compound & system & method & remark & result \\
\hline
gas-phase reaction Hf(N(CH3)2)3Cp + cyclo[NHSiH2NHSiH2] → Hf(cyclo[NSiH2NHSiH2])(N(CH3)2)2Cp + HN(CH3)2 & second reactant: a molecular model of a silazane ring of two Si; surface modeled: silicon nitride & PBE0-D3(BJ)//ωB97X-D3(BJ) & not checked against measurements; a structure keeps a stray imaginary mode & ΔH‡ (298 K, singlet path, vs. separated reactants) 2.1 kJ mol⁻¹ \\
the gas-phase silylation NbCl5 + SiHCl3 → Nb(SiCl3)Cl4 + HCl & - & CCSD(T)//ωB97X-D3(BJ) & not checked against measurements; its basis overbinds saddles with such heavy atoms, so the barrier is probably too low & ΔH‡ (298 K, singlet path, vs. separated reactants) 132.4 kJ mol⁻¹ \\
gas-phase reaction HfCpCl3 + Si(OH)(CH3)(OSiH3)2 → Hf(OSi(CH3)(OSiH3)2)Cl3 + CpH & second reactant: a molecular model of a silanol beside a methyl; surface modeled: a low-k organosilicate & ωB97M-V//ωB97X-D3(BJ) & not checked against measurements; another of the model's groups binds in the highest saddle, which may lie too low & ΔH‡ (298 K, singlet path, vs. separated reactants) 49.0 kJ mol⁻¹ \\
gas-phase reaction HfCp2Cl2 + Si(O)(OSiH3)2 → Hf(OSi(OSiH3)2(cyclo[CHCHCHCHCH]))CpCl2 & second reactant: a molecular model of a silanone, which is an Si=O; surface modeled: silica & PBE0-D3(BJ)//ωB97X-D3(BJ) & not checked against measurements & ΔH‡ (298 K, singlet path, vs. separated reactants) 33.0 kJ mol⁻¹ \\
gas-phase reaction SiCl3(OMe) → SiHCl3 + HCHO & - & ωB97M-V//PBE0-D3(BJ) & not checked against measurements & one-step activation enthalpy at 298 K 338.6 kJ mol⁻¹; one-step Gibbs energy of the transition state relative to the reactants at 298 K and 1 bar 342 kJ mol⁻¹; one-step Gibbs energy of the transition state relative to the reactants at 500 K and 1 bar 344 kJ mol⁻¹; one-step Gibbs energy of the transition state relative to the reactants at 700 K and 1 bar 346 kJ mol⁻¹ \\
gas-phase reaction SiH3Me + NH3 → SiH2Me(NH2) + H2 & - & ωB97M-V//PBE0-D3(BJ) & not checked against measurements; the barrier from the reactants' complex may be much higher & ΔH^‡ at 298 K for one step, referenced to isolated reactants 168.2 kJ mol⁻¹; apparent Gibbs free energy barrier of the single step at 298 K and 1 bar, relative to infinitely separated reactants 207 kJ mol⁻¹; apparent Gibbs free energy barrier of the single step at 500 K and 1 bar, relative to infinitely separated reactants 235 kJ mol⁻¹; apparent Gibbs free energy barrier of the single step at 700 K and 1 bar, relative to infinitely separated reactants 262 kJ mol⁻¹ \\
the gas-phase reaction HMe-amd → CH3NC(CH3)NCH2 + H2 & HMe-amd: N,N'-dimethylacetamidine & RPBE//PBE0-D3(BJ) & the same calculation in ωB97M-V missed its lab check on main-group barriers & ΔH‡(298 K), single step 279.4 kJ mol⁻¹ \\
gas-phase reaction Ti(OiPr)4 + NH3 → Ti(NH2)(OiPr)3 + iPrOH & - & ωB97M(2)//PBE0-D3(BJ) & not checked against measurements; the saddle lies below the separated products; the barrier from the reactants' complex may be much higher & ΔH^‡ at 298 K for one step, referenced to isolated reactants 55.9 kJ mol⁻¹ \\